crystal & symmetry & case & method & remark & result \\
\hline
InGa2As3 & I-4m2 & -1.6% biaxial strain in the (001) plane & PBEsol & without LO-TO splitting & ω$_{max}$(Γ) 257 cm⁻¹ \\
Pd4SiGe3 & Pm & - & r2SCAN & - & average volume per atom 15.8 A^3/atom \\